Calculated properties

A15 Nb3Pb [Pm-3n] | GGA-PBE | bulk modulus 154 GPa
triclinic CuScWCl7 [P-1, no. 2] | r2SCAN+rVV10 | density 4.01 g/cm³ | energy above competing phases 35 meV/atom | cohesive energy 4.12 eV/atom